Computed values

## (110)-oriented silicon in which every top surface atom carries one H atom, etch step (*Si)(*SiH)2SiF + HF(g) + HF(g) → (*Si)(*SiH)SiF2 + *SiH2 + HF(g) (HF breaking the Si-Si chain bond, with a second HF as the proton's relay), periodic slab with a lateral area of 1.25 nm²
HSE06-D3(BJ)//r2SCAN+rVV10 with a CCSD(T) cluster correction results
remark: not checked against measurements
co-adsorption energy of both molecules before reaction (negative if bound): -0.60 eV
reaction energy (from the separated reactants to the separated products): -0.34 eV
reaction energy (from the separated reactants to the adsorbed products, before desorption): -0.56 eV
desorption energy of the gaseous product: 0.22 eV